{"formula": "monoclinic LiInW2O8", "sg": "#15", "case": "Na-for-Li substitution, 1 in 4", "xc": "vdW-DF2", "remark": "doubtful: it includes the strain energy of another functional's geometry", "substitutional energy [eV]": 0.36}
{"formula": "(100) tetragonal U2Pt2In surface", "sg": "#136", "case": "3.7 Å film", "xc": "DFT-LDA", "remark": "doubtful: it includes the strain energy of another functional's geometry", "surface energy γ [J m⁻²]": 1.90}